DFT results

Tl2PtBrCl5 in I4mm / r2SCAN+rVV10 / hole effective mass mh* in the (001) plane 1.4 m₀ / hole effective mass along [001] 3.6 m₀
TaNb3Mn8 in P1 / DFT (r2SCAN) / avg. Bader vol. (Ta) 17.0 Å^3 / avg. Bader vol. (Nb) 16.0 Å^3 / avg. Bader vol. (Mn) 13.7 Å^3